B3LYP-D4/C-PCM gives the first transition state in the aqueous cleavage of the Ga-Sb bond of GaCl2(H2O)-SbH2 (a cluster model of GaSb) by H3PO4 (3 further explicit waters, etchant at 1 mol/L, a path on which the metal first binds the new group; at this point: Ga-O forms, Ga-O breaks and 2 H transfers) a Ga(central)–Sb(leaving) bond length of 2.621 Å, an imag. freq. (abs. value) of 621 1/cm, an interatomic distance r(Ga-O) for the developing bond of 2.560 Å and an angle of the bond being formed to the leaving-group bond of 82 °.